## methylated amorphous SiO2 with 2.8 Si-CH3/nm² and 1.4 OH/nm² (model of SiOCH), (1-ethyl-1,4-cyclohexadiene)(ethylbenzene)ruthenium adsorbed on a full inhibitor layer of bis(dimethylamino)dimethylsilane (bound by SiMe2(NMe2)2 + H* → SiC4H12N* + C2H7N; 0.7 per nm²), 1.45 nm² cell
transition-state theory on HSE06-D3(BJ)//r2SCAN+rVV10 results
remark: not checked against measurements; one patch of a glass that a learned potential made; the slab may have a lower form; with estimated vibrations
log10 of the rate constant of molecular desorption in s⁻¹ (150 °C): 10.9
log10 of the rate constant of molecular desorption in s⁻¹ (250 °C): 12.5